Calculated properties

α-Al₂O₃, carbon-for-aluminum substitution neighboring a gallium-for-aluminum substitution, charge +3, spin 1, about C1 symmetry, nucleus: Ga with 5 O at 1.84 to 2.11 Å, part of the defect, 3.36 Å from the atom with the most spin by HSE06 (remark: the isotropic part lacks core polarization) → A_iso(⁶⁹Ga) -2.72 MHz, dipolar hyperfine coupling T(⁶⁹Ga) (A∥ = A_iso + 2T) 0.28 MHz
h-BN, nitrogen-on-boron antisite defect neighboring a boron vacancy, at the measured lattice, charge 0, spin 1/2, about Cs symmetry, nucleus: N with 3 B at 1.44 to 1.49 Å, 2.46 Å from the atom with the most spin by DD-PBE0 on HSE06 geometries (remark: the sign means little, as η is near 1) → ¹⁴N nuclear quadrupole coupling constant 0.24 MHz
amorphous multicomponent oxide with In, Ga and Zn cations in a mole ratio of 2:1:3, O atom (of a hydroxyl; neighbours In at 2.12 Å (which has 4 O), In at 2.32 Å (5 O), In at 2.60 Å (6 O); H at 0.973 Å; 0.97 Å from the defect) at interstitial H (charge +1; as a hydroxyl; nearest metals In at 2.5 Å, In at 2.7 Å, In at 2.8 Å, Zn at 2.9 Å and Zn at 3.1 Å) by LAK ΔSCF on r2SCAN geometries (remark: a learned potential made the glass; without the cell's charged background, about 0.2 eV higher per unit of positive charge) → O 1s core-level binding energy shift relative to the O average in the defect-free film 2.08 eV
ZnF₂(110), reaction Zn(CH3COO)* + F* + CH3COOH(g) → Zn(CH3COO)2* + HF(g) at a top Zn atom (originally bonded to 5 F), periodic surface cell, 1.65 nm² in area by rev-vdW-DF2//r2SCAN+rVV10 (remark: not checked against measurements; a state may be metastable) → reaction energy of ligand uptake -0.18 eV
hydroxylated α-cristobalite SiO₂(101) with 4.9 single silanols per nm², etch step (*CH2)(*O)2SiF + HF(g) + NH3(g) → (*O)2SiF2 + *CH3 + NH3(g) (HF breaking the Si-C back bond, with NH3 as the proton's relay; CH2 in place of one of the site's O neighbours), periodic surface cell, 1.63 nm² in area by transition-state theory on ωB97M-V//r2SCAN+rVV10 with a CCSD(T) cluster correction (remark: r2SCAN+rVV10 missed its lab check on barriers) → log10 of the rate constant (s⁻¹) from the adsorbed state at 25 °C -26.9, log10 of the rate constant (s⁻¹) from the adsorbed state at 250 °C -10.1, log10 of the rate constant (s⁻¹) from the adsorbed state at 600 °C -1.2
RuTi [Pm3̄m, no. 221], sodium-for-titanium substitution, Δμi ≤ 0 and vacancy E_f ≥ 0 as the only bounds on the rich limits, no limits from other compounds by RPBE on r2SCAN geometries (remark: not checked against measurements; may not be converged with the cell's size) → heat of solution of bulk sodium at the Ru-rich limit 1.92 eV, heat of solution of bulk sodium at the Ti-rich limit 3.40 eV
GaN(101̄0) (clean surface), Al atom (bonded to 2 C and Cl, and to N of the surface) of intact adsorbed AlMe2Cl, adsorbed at an areal density of 1.01/nm² by HSE06 ΔSCF on r2SCAN+rVV10 geometries (remark: its lab check passed, but had no case like this; its calibration, in a metal, may not carry over; at best metastable, as a reacted form is lower) → Al 2p3/2 BE (vs. E_vac of the adsorbate-free surface, one-point calibration to experiment) 77.83 eV
amorphous Ga-Zn oxide (Ga:Zn = 5:1), O atom (bonded to 3 Ga; 3.45 Å from the defect) at interstitial H (charge -1; as a hydroxyl; nearest metals Zn at 2.5 Å, Ga at 2.5 Å, Ga at 2.6 Å, Ga at 2.6 Å and Ga at 2.8 Å) by LAK on r2SCAN geometries (remark: such values missed their lab check; a learned potential made the glass; metals trap two of the electrons) → NQCC C_Q for ¹⁷O 5.11 MHz
β-N₄Si₃, germanium-for-silicon substitution neighboring a magnesium-for-silicon substitution, charge -1, spin 1/2, about Cs symmetry, nucleus: N with 1 Si at 1.73 Å, 1 Ge at 1.82 Å and 1 Mg at 2.00 Å, with the most spin by HSE06 → principal component of A(¹⁴N) with the smallest absolute value -11.4 MHz, ¹⁴N A-tensor eigenvalue of intermediate magnitude -11.9 MHz, ¹⁴N hyperfine A-tensor eigenvalue with the largest absolute value 99.4 MHz, core polarisation term of the ¹⁴N isotropic HFCC -36.7 MHz
Ge, substitutional mercury atom, ground-state structure at each charge state q by HSE06 (remark: the spin is unsure) → hydrostatic strain-induced shift in formation energy for charge state q = 0 at ΔV/V = -1.5% 72 meV, hydrostatic strain-induced shift in formation energy for charge state q = 0 at ΔV/V = +1.5% -71 meV, formation energy shift for q = 0 under -2% in-plane biaxial strain on (001), energetically preferred orientation -25 meV, strain-induced shift in formation energy for the lowest-energy defect orientation, uniaxial stress along [110], -1% strain, q = 0 -1 meV, strain-induced shift in formation energy for the lowest-energy defect orientation, uniaxial stress along [110], +1% strain, q = 0 -82 meV
free-standing TiO₂(110) thin film (rutile, P42/mnm, 6 cation layers), 2×1 cell, bare, 2 Ga on Ti sites and 1 O vacancy per 38 Å² cell, dopants in the outermost cation layer by r2SCAN on r2SCAN+rVV10 geometries (remark: the same calculation in r2SCAN+rVV10 missed its lab check) → Ga dopant segregation energy referenced to the mid-film position, negative for favorable segregation -0.274 eV per Ga
SiMe3(NMe2) adsorbed on Si(100)-(2×1), with one Br on each dimer atom, coverage 0.85 per nm², intact by ωB97M-V//r2SCAN+rVV10 (remark: not checked against measurements) → adsorption energy (negative if bound) -0.58 eV
TaC [Fm-3m], interstitial S, S takes a site of C and pushes that atom out, under 1 bar each of H2S and H2, if no compound forms by r2SCAN+rVV10 on rescaled r2SCAN geometries (remark: not checked against measurements; the small cell strains the interstitial, raising its energy) → base-10 logarithm of the solid solubility of sulfur at 100 °C in atoms per matrix atom -97.1, base-10 logarithm of the solid solubility of sulfur at 400 °C in atoms per matrix atom -54.8, base-10 logarithm of the solid solubility of sulfur at 800 °C in atoms per matrix atom -35.0
HfO2 [Pca21], Y on Hf's site, charge +1, spin 1, about C1 symmetry, nucleus: O with 3 Hf at 2.06 to 2.30 Å and 1 O at 2.32 Å, 2.81 Å from the atom with the most spin by HSE06 (remark: a lower, rearranged state exists; the defect's images may have set the spin's place; the electron may be partly the host's own) → isotropic part of the ¹⁷O hyperfine tensor -22.8 MHz, anisotropic part b of the ¹⁷O hyperfine interaction (A∥ = a_iso + 2b) -29.1 MHz, nuclear quadrupole coupling constant of ¹⁷O -6.06 MHz, electric field gradient asymmetry parameter 0.36, integrated spin magnetization in the atom's Voronoi volume 0.359 electrons, integrated s spin density inside the atomic PAW sphere 0.008 electrons
intermediate II of the aqueous-phase hydrolysis of Si–N in Si(OH)₃–NHSiH₃ (silicon nitride cluster), 4 further explicit waters, in pure water, associative path; at this point: adduct by B3LYP-D4/C-PCM → Si–N distance to the leaving group 1.965 Å
bare MgO(100), one impact of a neutral 50 eV Ar atom, incident along the normal, on a line that passes 1.09 Å from O at the top and 1.11 Å from Mg at the top, slab at 0 K, at the moment of the greatest force on the projectile by RPBE on r2SCAN geometries (remark: not checked against measurements; one trajectory, not a mean) → system potential energy measured from that of the unperturbed target and the free projectile 20.06 eV